Calculated properties

Calculations on one Ar atom in LaAlO3 (amorphous) (at one cell's lowest site, centred 2.12 Å from the nearest atom of the undisturbed glass, closest contact Ar to O 2.85 Å, at rest) with r²SCAN+rVV10 (remark: a learned potential made the glass; bonds of the glass change; counted from a lower form of the glass; a structure isn't fully relaxed) yield a Bader charge of Ar of -0.03 e, a largest displacement of an atom of the glass of 1.30 Å and a strain energy of the glass of 0.32 eV.

Calculations on Ar diffusing interstitially in Ru2Al3 (space group I4/mmm, tetragonal) (at the highest saddle for diffusion within the (001) plane, Ar next to 2 Ru and 3 Al) with DFT (r2SCAN) yield a Bader charge of Ar of -0.47 e and a Bader volume of Ar of 13.6 Å³.

With r²SCAN+rVV10, we obtain for one Ar atom in Ta3N5 (amorphous) (at one cell's bottleneck, in a ring of 5 Ta and 5 N atoms, centred 1.68 Å from the nearest atom of the undisturbed glass, closest contact Ar to N 2.50 Å, at the transition state) (remark: a learned potential made the glass; bonds of the glass change; a lower path may be missing) a Bader charge of Ar of -0.08 e, a largest displacement of an atom of the glass of 1.24 Å, a strain energy of the glass of 2.45 eV and a strain energy that stays once the gas is removed of 0.32 eV.

Calculations on one Ar atom in WO3 (amorphous) (at one cell's lowest site, centred 3.15 Å from the nearest atom of the undisturbed glass, closest contact Ar to O 3.19 Å, at rest) with r²SCAN+rVV10 (remark: a learned potential made the glass; its cells are open ones, with large voids) yield a Bader charge of Ar of 0.00 e, a largest displacement of an atom of the glass of 0.04 Å and a strain energy of the glass of 0.00 eV.

With r²SCAN+rVV10, we obtain for one Ar atom in InGaZnO4 (amorphous) (at one cell's lowest site, centred 2.09 Å from the nearest atom of the undisturbed glass, closest contact Ar to Zn 2.49 Å, at rest) (remark: a learned potential made the glass; bonds of the glass change) a Bader charge of Ar of -0.02 e, a largest displacement of an atom of the glass of 0.92 Å and a strain energy of the glass of 0.58 eV.

Calculations on the V_Al–Ar complex in rhodium aluminide (space group Pm-3m, cubic) (Ar next to 8 Rh and 6 Al) with DFT (r2SCAN) yield a Bader charge of Ar of -0.17 e and a Bader volume of Ar of 13.5 Å³.

Calculations on one Ar atom in CaMgSi2O6 (amorphous) (at one cell's bottleneck, in a ring of 2 Ca, 3 Si and 5 O atoms, centred 1.09 Å from the nearest atom of the undisturbed glass, closest contact Ar to O 2.67 Å, at the transition state) with r²SCAN+rVV10 (remark: a learned potential made the glass; bonds of the glass change; a lower path may be missing) yield a Bader charge of Ar of -0.03 e, a largest displacement of an atom of the glass of 1.79 Å, a strain energy of the glass of 2.75 eV and a strain energy that stays once the gas is removed of 0.58 eV.